Calculations on ordered In0.75Ga0.25N [No. 6] with HSEsol yield a computed bandgap energy of 0.99 eV.
Calculations on HfTiN [No. 65] (-1.5% [100] uniaxial strain, lateral dimensions fixed) with PBEsol yield a computed bandgap energy of 0.00 eV.